Simulation summary

1. VGe2 (P6222): DFT (r2SCAN) computed electronic band gap 0.0 eV
2. calciborite (CaB2O4) (Pccn): DD-r2SCANH computed electronic band gap 9.9 eV
3. NbO₃Y (P1̄, no. 2): DFT (r2SCAN) computed electronic band gap 0.7 eV
4. VO (Pmmn): HSEsol computed electronic band gap 3.1 eV
5. HfMnSn₂ (Pnnm, no. 58): DFT (r2SCAN) computed electronic band gap 0.0 eV
6. SrMoSiO6 (Pc): DFT (r2SCAN) computed electronic band gap 3.4 eV
7. CuFeRh2O5 (R3m): r2SCAN+U computed electronic band gap 0.9 eV
8. Mn₂O₆SiSn (P1̄, no. 2): r2SCAN+U+rVV10 computed electronic band gap 2.1 eV
9. AlO₄W (P1̄, no. 2): GW (G0W0 from r2SCAN) computed electronic band gap 2.1 eV
10. N₂TeTh₂ (I4/mmm, no. 139): hybrid DFT (HSE06) computed electronic band gap 2.3 eV
11. SnSi3 (P-3): DFT (r2SCAN) computed electronic band gap 0.0 eV
12. AgTaSb2S6 (P21): r2SCAN+rVV10 computed electronic band gap 0.7 eV